* orthorhombic iridium monosilicide (IrSi) (space group Pnma, no. 62), Br interstitial migration, in its equilibrium configuration Br kicks out a host Si and occupies its site, at the rate-limiting transition state for 3D diffusion, Br coordinated by 4 Si and 2 Ir, host Si displaced off-lattice: DFT (r2SCAN) Bader charge of Br -0.44 e, Bader volume of Br 17.7 Å³